Calculated properties

ScGe2SbTe5 in #156, neutral Sb_Ge (site 2 of 2), 36-atom simulation cell, with respect to the elemental phases by rev-vdW-DF2 => defect formation energy 0.71 eV
Pb4SnS3Te2(010) slab in #107, t_film = 9.3 Å by DFT-PBE => surface formation energy 0.13 J m-2
anatase titanium(IV) oxide(100) slab, t_film = 3.8 Å by DFT-HSE06 => calculated direct band gap 4.698 eV; vs lab value: bulk TiO2 (anatase, I41/amd): smallest direct gap = 3.5 eV
rock-salt SnSe in Fm-3m, (110) surface, 8.4 Å film by SCAN (remark: doubtful: it includes the strain energy of another functional's geometry) => surface formation energy 0.18 J m-2
yttrium zirconium boride (YZrB4) in #71 by DFT-PBE => E_form -0.78 eV per atom
CuPt-ordered Ga0.5Al0.5As(11-20) slab, t_film = 4.0 Å by MS2 => ionization potential 5.64 eV
lithium bisulfide (LiHS) in #40, neutral v_Li, supercell of 48 atoms by DFT-PBEsol => mean outward relaxation of the nearest neighbours around the defect -0.249 Å, maximum host-atom displacement 1.662 Å
InGa3P3As in #38 by revPBE+D3(BJ) (remark: doubtful: it includes the strain energy of another functional's geometry) => enthalpy of mixing ΔH_mix from the Amm2 end members In4P3As and Ga4P3As 33.12 meV/atom
rubidium scandium oxide (RbScO2) in #166, (11-20) surface, t_film = 9.6 Å by DFT (LDA) => average nearest-neighbor distance ⟨dNN⟩ 2.189 Å, separation of the film's two opposite outermost atomic planes 8.978 Å, min. internuclear distance 1.948 Å
Hf2TaNbTi4O16 in #44 by DFT-r2SCAN (remark: doubtful) => DOS within ~0.4 eV of EF 0.251 states/eV per atom, spin polarization P close to the Fermi level 71.72 %
Ga2AlAs2Sb in Imm2, (010) surface, 10.3 Å film by PBEsol+D3(BJ) (remark: doubtful: it includes the strain energy of another functional's geometry) => surface formation energy 0.91 J m-2
Ti2AlN MAX phase by DFT-PBE (remark: doubtful: it includes the strain energy of another functional's geometry) => E_form -1.28 eV per atom
barium lead titanium oxide (BaPbTi2O6) in #107, vanadium substituting for titanium, 1 out of 6 by DFT-PBEsol => a 5.548 Å, c-axis length 8.190 Å, mean dopant–neighbour distance over the 5 closest atoms 1.903 Å, per-atom volume change ΔV/V0 -0.665 %
In3Al3N4P2 in P3m1 by DFT-PBE => DOS within ~0.4 eV of EF 0.088 states/eV per atom
WMo3Se2Te6 in #156, Fe_W, 1 out of 4 by r2SCAN+rVV10 (remark: doubtful: it includes the strain energy of another functional's geometry) => substitutional energy 1.46 eV
ordered InP0.5As0.5 in #156 by DFT-PBE => volume 27.8 Å³ per atom
indium gallium aluminum arsenide (In2GaAl2As5) in #8, (010) surface, t_film = 6.2 Å by DFT-PBEsol => ionization potential 5.14 eV
B1 magnesium telluride, neutral v_Te, supercell of 54 atoms by DFT-PBE => mean outward relaxation of the nearest neighbours around the defect 0.161 Å, maximum host-atom displacement 0.161 Å
indium gallium aluminum nitride (In2Ga3AlN6) in #156, Pb_In (site 2 of 2), 1 out of 8 by r2SCAN+rVV10 (remark: doubtful: it includes the strain energy of another functional's geometry) => substitutional energy 2.51 eV
Hf3Si3N8 in #146, neutral v_Hf, supercell of 28 atoms by DFT (LDA) => calculated widest DOS gap near the Fermi level EF 2.049 eV, calculated HOMO-LUMO gap 0.043 eV
magnesium metasilicate ilmenite(11-20) slab, t_film = 9.4 Å by PBE+D3 => electron affinity χ 2.98 eV
La-Al compound LaAl4 in #139 by DFT-PBEsol (remark: doubtful: it includes the strain energy of another functional's geometry) => E_form -0.34 eV per atom; vs lab value: LaAl4 (β'): formation enthalpy = -176 kJ/mol, or -0.365 eV/atom
ordered Hf0.6Zr0.4C in #166 by DFT-r2SCAN => DOS within ~0.4 eV of EF 0.133 states/eV per atom
elemental lead (Pb), thin (0001)-oriented layer, ≈15 Å thick, Pb → Sn substitution at the outermost Pb sites by DFT-PBEsol => workfunction 4.04 eV